isolated neutral Cl–Nb diatomic system, Φ = V/VC, with VC the bare-nucleus Coulomb repulsion, lowest electronic state found | scalar-relativistic r²SCAN (remark: not checked against measurements) | screening function (1.2 Å apart) 0.00593 | screening function (1.3 Å apart) 0.00403 | screening function (1.4 Å apart) 0.00264 | screening function (1.5 Å apart) 0.00162 | screening function (1.6 Å apart) 0.000867 | screening function (1.8 Å apart) -0.000160